Computed values

Calculations on a neutral Y vacancy (V_Y) in yttrium palladium zinc germanide (Y3PdZn3Ge2) (No. 157) (54-atom cell) with DFT-HSE06 yield a N(E) within ~0.4 eV of EF of 0.322 states/eV per atom.
Calculations on baryte (barium sulphate) with r2SCAN+D3(BJ)-ATM yield a formation energy of -2.51 eV per atom. In experiments on it, the formation enthalpy is -1465 kJ/mol (298.15 K).
With rVV10, we obtain for a two-dimensional structure of S4SnTe (No. 31) (2 layers) an electron affinity χ of 5.48 eV.
Calculations on substitutional Al on the B site (Al_B) (site 1 of 2) in beta-zinc tetraborate (1 in 16) with BLYP+D3 yield a computed largest spacing between adjacent energy levels near the Fermi level of 5.540 eV and a computed occupied-unoccupied gap of 5.540 eV.
With PBEsol+DMFT, we obtain for the (100) surface of ZrVSe4 (P21) (11.1 Å film) (remark: doubtful: the cells may differ in a second way, such as a distortion that only some of them made, so their differences needn't come from the stated change) a largest persistent d-electron local moment in the paramagnet of 0.972 Bohr magnetons and a QP mass enhancement of 1.892.
With HSE06+D3, we obtain for AuAsS (Pca21) a computed bandgap of 0.95 eV.
Calculations on substitutional Li on the As site (Li_As) in cadmium diarsenide (No. 98) (1 in 16) with DFT-r2SCAN yield a cell parameter along the c axis of 4.619 Å, a ⟨dNN⟩ (dopant site, 4-fold coordination) of 2.793 Å and a relative change in mean atomic volume of -0.118 %.
With DFT (LDA), we obtain for the (100) surface of Rh3In (I4/mmm) (7.9 Å film) a N(E) within ~0.2 eV of EF of 1.262 states/eV per atom.
With rVV10, we obtain for a two-dimensional structure of NpO5Se (No. 11) (1 layer) a mean nearest-neighbor separation of 1.758 Å, a thickness excluding van der Waals radii of 3.350 Å, a length of lattice vector a of 4.335 Å and a length of lattice vector b of 9.480 Å.
With r2SCAN-L, we obtain for CaSc4Ga5 intermetallic (No. 123) a N(E) within ~0.2 eV of EF of 0.499 states/eV per atom.
With G0W0+BSE, we obtain for SeO2 (Pmc21) a lowest direct exciton binding energy of 1.276 eV, an energy of the first bright exciton of 4.847 eV, an onset of the high-absorption region (α ≥ 10/μm) of 4.666 eV, a spectral reflectance at 589 nm of 11.91 % and a refractive index at 589 nm of 2.054. In the lab, SeO2 (P42/mbc) shows a refractive index of 1.76 (at 589 nm).
Calculations on CaScTiPt2 intermetallic (No. 119) with r2SCAN-L (remark: doubtful: it includes the strain energy of another functional's geometry) yield a formation energy of -0.90 eV per atom.
With rev-vdW-DF2, we obtain for a neutral Al antisite on the Ti site (Al_Ti) in D019 trititanium aluminide (24-atom cell, Al-rich) (remark: doubtful: it includes the strain energy of another functional's geometry) a formation energy of -0.55 eV.
Calculations on barium strontium calcium oxide (Ba2SrCaO4) (No. 123) with DFT-r2SCAN (remark: doubtful: two programs disagree under PBEsol) yield a formation energy of -2.84 eV per atom.
Calculations on a neutral Ga vacancy (V_Ga) in calcium gallium iodide (CaGaI3) (No. 12) (30-atom cell, from the pure elements) with optB88-vdW (remark: doubtful: it includes the strain energy of another functional's geometry) yield a formation energy of 1.30 eV.
With DFT-PBEsol, we obtain for Sc4NiCu3 intermetallic (No. 123) a compression modulus of 103 GPa.
With DFT-r2SCAN, we obtain for Fe3W intermetallic (No. 221) a net magnetic moment μ of 0.98 μB per atom.
Calculations on a two-dimensional structure of Bi2GeS4 (No. 166) (2 layers) with DFT-r2SCAN (remark: doubtful) yield a direction-averaged hole mass mh (harmonic mean) of 0.969 mₑ.
With DFT (LDA), we obtain for neutral H in an interstitial position (H_i) in zirconium aluminum oxide (Zr3AlO) (No. 63) (30-atom cell, from the pure elements) (remark: doubtful: it includes the strain energy of another functional's geometry) a formation energy of -0.99 eV.
With BLYP, we obtain for NaLiS2 (I-4m2) (remark: doubtful: it includes the strain energy of another functional's geometry) an energy of mixing ΔE_mix (reference states: LiS and NaS, both in space group I4/mmm) of 52.62 meV atom⁻¹.
Calculations on the (100) surface plane of ClLaSe (No. 62) (18.8 Å film) with DFT-PBEsol yield a γ_surf of 0.71 J/m^2.
With optPBE-vdW, we obtain for the (110) surface plane of Fe5Ir4 intermetallic (No. 139) (11.0 Å film) a net magnetic moment μ of 1.44 μB per atom.
With DFT-r2SCAN, we obtain for substitutional Lu on the Ba site (Lu_Ba) in barium copper oxide (BaCu3O4) (No. 65) (1 in 4) a length of lattice vector a of 5.464 Å, a length of lattice vector b of 10.95 Å, a cell parameter along the c axis of 3.710 Å, a ⟨dNN⟩ (dopant site, 8-fold coordination) of 2.433 Å and a relative change in mean atomic volume of -7.125 %.
Calculations on the (100) surface plane of MgPb4S4Se (No. 44) (6.1 Å film) with revTPSS (remark: doubtful: it includes the strain energy of another functional's geometry) yield a γ_surf of 0.71 J/m^2.